Computed values

DD-r2SCAN predicts that a bismuth atom occupying a gallium lattice site in monoclinic Ga2O3 (Ga site surrounded by 6 O atoms averaging 2.00 Å away, m_tot(q = +2) = 0 μB, m_tot(q = +1) = 1 μB) (remark: the host also self-traps holes; such barriers missed their lab check, and real ones can be far lower) has a height of the crossing point above the initial-state minimum in the configuration coordinate diagram, hole capture at q = +1 of 0.49 eV and an activation barrier for capture of a hole at charge +1, Marcus model of 0.37 eV.
HISS predicts that a lead atom occupying a zinc lattice site in wurtzite ZnO (net magnetization 1 μB (q = +1), 0 μB (q = 0)) (remark: such barriers missed their lab check, and real ones can be far lower) has a classical barrier to electron trapping by the defect in charge state +1, from configuration-coordinate curves of 0.13 eV, a Marcus activation energy for electron capture by the defect in charge state +1 of 0.10 eV, a height of the crossing point above the initial-state minimum in the configuration coordinate diagram, hole capture at q = 0 of 0.35 eV and an activation barrier for capture of a hole at charge 0, Marcus model of 0.31 eV.
HSE gives a carbon atom occupying an oxygen lattice site in hexagonal La2O3 (net magnetization 0 μB (q = +6), 1 μB (q = +5), metastable geometry for q = +5) (remark: it has rearranged away from the named sites; one charge is never the lowest (negative U); an unsure charge correction; one vibration describes it poorly; from an extrapolated curve; such barriers missed their lab check, and real ones can be far lower) a classical barrier to electron trapping by the defect in charge state +6, from configuration-coordinate curves of 0.16 eV.
r²SCAN predicts that a chlorine atom occupying a carbon lattice site adjacent to the hydrogen interstitial in 4H-SiC (cubic-like C lattice site (k), N↑ − N↓ = 1 at charge +1 and 0 at charge 0 (moments in μB), local-minimum but not lowest-energy structure at charge 0) (remark: depends on the cell's size; from an extrapolated curve; such barriers missed their lab check, and real ones can be far lower) has a height of the crossing point above the initial-state minimum in the configuration coordinate diagram, hole capture at q = 0 of 1.65 eV.
r²SCAN gives a chlorine atom occupying an oxygen lattice site in monoclinic ZrO2 (O site surrounded by 3 Zr atoms averaging 2.09 Å away, m_tot(q = +1) = 0 μB, m_tot(q = 0) = 1 μB) (remark: from an extrapolated curve; such barriers missed their lab check, and real ones can be far lower) a classical barrier to electron trapping by the defect in charge state +1, from configuration-coordinate curves of 0.08 eV and a Marcus activation energy for electron capture by the defect in charge state +1 of 0.09 eV.
r²SCAN predicts that Si on Hf's site next to interstitial H in monoclinic HfO2 (space group P21/c) (net spin 1 μB at charge 0 and 0 μB at charge -1) (remark: one charge is never the lowest (negative U); one vibration describes it poorly; the host also self-traps holes; from an extrapolated curve; such barriers missed their lab check, and real ones can be far lower) has a height of the crossing point above the initial-state minimum in the configuration coordinate diagram, hole capture at q = -1 of 0.02 eV and an activation barrier for capture of a hole at charge -1, Marcus model of 0.04 eV.
r²SCAN predicts that a carbon atom occupying a silicon lattice site adjacent to a fluorine atom occupying an oxygen lattice site in α-quartz SiO2 (net magnetization 1 μB (q = 0), 0 μB (q = -1), metastable geometry for q = -1) (remark: it has rearranged away from the named sites; such barriers missed their lab check, and real ones can be far lower) has a classical barrier to electron trapping by the defect in charge state 0, from configuration-coordinate curves of 0.09 eV, a Marcus activation energy for electron capture by the defect in charge state 0 of 0.09 eV and an activation barrier for capture of a hole at charge -1, Marcus model of 1.86 eV.
HISS predicts that a molybdenum atom occupying a titanium lattice site in rutile (TiO2) (net magnetization 2 μB (q = 0), 3 μB (q = -1), metastable geometry for q = 0) (remark: the carrier changes its orbital on the way; depends on the cell's size; the host also self-traps holes; from an extrapolated curve; such barriers missed their lab check, and real ones can be far lower) has a height of the crossing point above the initial-state minimum in the configuration coordinate diagram, hole capture at q = -1 of 1.48 eV.
HISS gives platinum at a substitutional site adjacent to tellurium at a substitutional site in diamond cubic Si (space group Fd-3m) (net magnetization 0 μB (q = +2), 1 μB (q = +1)) (remark: from an extrapolated curve; such barriers missed their lab check, and real ones can be far lower) a classical barrier to electron trapping by the defect in charge state +2, from configuration-coordinate curves of 1.44 eV.
HISS gives an arsenic atom occupying an aluminum lattice site in alpha-Al2O3 (space group R-3c) (net magnetization 0 μB (q = +2), 1 μB (q = +1)) (remark: one charge is never the lowest (negative U); from an extrapolated curve; such barriers missed their lab check, and real ones can be far lower) a classical barrier to electron trapping by the defect in charge state +2, from configuration-coordinate curves of 0.64 eV.
HSE predicts that the fluorine interstitial adjacent to the hydrogen interstitial in hexagonal GaN (net magnetization 0 μB (q = +2), 1 μB (q = +1)) (remark: the same atoms are lower as another defect; it has rearranged away from the named sites; one vibration describes it poorly; such barriers missed their lab check, and real ones can be far lower) has a height of the crossing point above the initial-state minimum in the configuration coordinate diagram, hole capture at q = +1 of 0.64 eV.
HSE predicts that a zinc atom occupying a hafnium lattice site in HfZrO4 (space group Pc) (net magnetization 1 μB (q = -1), 0 μB (q = -2)) (remark: one charge is never the lowest (negative U); the carrier changes its orbital on the way; the host also self-traps holes; from an extrapolated curve; such barriers missed their lab check, and real ones can be far lower) has a height of the crossing point above the initial-state minimum in the configuration coordinate diagram, hole capture at q = -2 of 0.00 eV.
HISS predicts that a boron atom occupying a silicon lattice site adjacent to a silicon monovacancy in zinc-blende SiGe (space group F-43m) (ordered compound, not a random alloy, M_tot(q = -1) = 2 μB, M_tot(q = -2) = 1 μB) (remark: the spin is unsure; the pair isn't bound at some charges; from an extrapolated curve; such barriers missed their lab check, and real ones can be far lower) has a height of the crossing point above the initial-state minimum in the configuration coordinate diagram, hole capture at q = -2 of 1.45 eV.
r²SCAN predicts that a gallium-on-arsenic antisite defect adjacent to the hydrogen interstitial in zinc-blende GaAs (space group F-43m) (net magnetization 0 μB (q = +1), 1 μB (q = 0)) (remark: the spin is unsure; such barriers missed their lab check, and real ones can be far lower) has a classical barrier to electron trapping by the defect in charge state +1, from configuration-coordinate curves of 0.59 eV, a height of the crossing point above the initial-state minimum in the configuration coordinate diagram, hole capture at q = 0 of 0.01 eV and an activation barrier for capture of a hole at charge 0, Marcus model of 0.02 eV.